DFT (r2SCAN) predicts that bismuth substituted for phosphorus at the interface of In0.5Al0.5P grown on In0.5Ga0.5P(001) (incorporated dose: 1.55x10^14 at/cm2) has an energy for P-site substitution in the In0.5Ga0.5P interior with respect to the main interfacial site of 0.00 eV, an energy for P-site substitution in the seventh In0.5Ga0.5P atomic plane with respect to the main interfacial site of 0.00 eV, an energy relative to the main interface site (P site, third atomic layer of In0.5Ga0.5P) of 0.00 eV, a site energy w.r.t. the main interface site (substituting for P, 1st In0.5Ga0.5P atomic layer) of 0.11 eV, an energy change on moving the impurity from the main interface site to the P site in the second atomic layer of In0.5Al0.5P of 0.21 eV and an energy for P-site substitution in the In0.5Al0.5P interior with respect to the main interfacial site of 0.22 eV.
hybrid DFT (HSE06) predicts that Si substituting for Ge at the interface between GaAs and the Ge(001) substrate (incorporated dose: 1.55x10^14 at/cm2) has an energy difference ΔE for Ge-site substitution in bulk-like Ge, measured from the main interface site of 0.07 eV, a ΔE (substituting for Ge in Ge atomic layer 3, relative to the main interface site) of 0.06 eV and an energy change on moving the impurity from the main interface site to a substitutional site in the first germanium atomic layer of 0.00 eV.
DFT (r2SCAN) gives C54-TiSi2(311) contact on Si(111) with Sb_Si at the interface (incorporated dose: 1.3x10^14 at/cm2) (remark: the contact is strongly strained; an idealized interface; this method failed its lab check) an energy difference ΔE for Si-site substitution in bulk-like Si, measured from the main interface site of 0.86 eV, an energy at the substitutional site in the sixth Si atomic layer relative to the main interface site of 0.75 eV, a ΔE (substituting for Si in Si atomic layer 3, relative to the main interface site) of 0.28 eV, an energy for Si-site substitution in the second atomic layer of Si with respect to the main interfacial site of 0.00 eV, an energy change on moving the impurity from the main interface site to a substitutional site in the first silicon atomic layer of 0.20 eV and a relative energy of a dopant substituting for Si in bulk C54 TiSi2 (main interface site = 0) of 0.51 eV.
DFT (r2SCAN) gives Sn in place of Al or In at the interface of In0.5Al0.5As on InP(001) (1.43×10¹⁴ per cm²) an energy for Al-site substitution in the In0.5Al0.5As interior with respect to the main interfacial site of 0.07 eV and an energy for In-site substitution in the In0.5Al0.5As interior with respect to the main interfacial site of 0.02 eV.
DFT (r2SCAN) predicts that Al in place of Si at the interface of NiSi(001) on Si(001) (1.12×10¹⁴ per cm²) (remark: the contact is strongly strained; an idealized interface; this method failed its lab check) has an energy on the Si site in the fifth atomic layer of NiSi relative to the main interface site of 0.05 eV and an energy for Si-site substitution in the NiSi interior with respect to the main interfacial site of 0.11 eV.
hybrid DFT (HSE06) predicts that the Br interstitial at the interface between Si0.5Ge0.5 and the Ge(001) substrate (incorporated dose: 1.55x10^14 at/cm2) (remark: the alloy is an ordered stand-in) has an interstitial site energy in the bulk-like region of Ge, referenced to the main interfacial site of 0.10 eV, an energy of the interstitial configuration at the interface, measured from the primary interface site of 0.00 eV and an E(interstitial in Si0.5Ge0.5 bulk) − E(main interface site) of 0.06 eV.
DFT (r2SCAN) predicts that NiSi(010)/Si(001) interface with As substituted for Si (incorporated dose: 1.69x10^14 at/cm2) (remark: a nearly equal site gives another shift; an idealized interface; this method failed its lab check) has an energy difference ΔE for Si-site substitution in bulk-like Si, measured from the main interface site of 0.59 eV, an E(Si site, 7th Si atomic layer) − E(main interface site) of 0.50 eV, a ΔE (substituting for Si in Si atomic layer 3, relative to the main interface site) of 0.16 eV, an energy for Si-site substitution in the second atomic layer of Si with respect to the main interfacial site of 0.04 eV, an energy change on moving the impurity from the main interface site to a substitutional site in the first silicon atomic layer of 0.00 eV and a site energy w.r.t. the main interface site (substituting for Si, 1st NiSi atomic layer) of 0.13 eV.
DFT (r2SCAN) predicts that substitutional Ga on the Si site at the type-B CoSi2/Si(111) interface (incorporated dose: 1.95x10^14 at/cm2) (remark: the contact is strongly strained; an idealized interface; this method failed its lab check) has an energy relative to the main interface site (Si site, third atomic layer of CoSi2) of 0.41 eV, an energy for Co-site substitution in the CoSi2 interior with respect to the main interfacial site of 0.74 eV and an energy for Si-site substitution in the CoSi2 interior with respect to the main interfacial site of 0.60 eV.